Computed values

| Compound | Case | Functional | Remark | r(Si_attacked–O_leaving) [angstrom] | Distance of the molecule's attacking hydrogen atom from the attacked silicon atom [angstrom] | d(H_attacking–H_transferred) [angstrom] | Distance between the leaving O and the transferred H [angstrom] |
|---|---|---|---|---|---|---|---|
| amorphous Zn2SiO4 | reaction Si-O + H2 → Si-H + H-O of one molecule with one Si-O bond, at one 1.68 Å bond picked as typical, with the attacked Si bonded to 4 O, and the leaving O to 1 Si and 3 Zn at angles of 87°, 108° and 108° to the bond, in the product | r2SCAN+rVV10 | a learned potential made the glass; other bonds change too; reducing the cations instead may be far more favourable | 3.12 | 1.45 | 2.97 | 0.97 |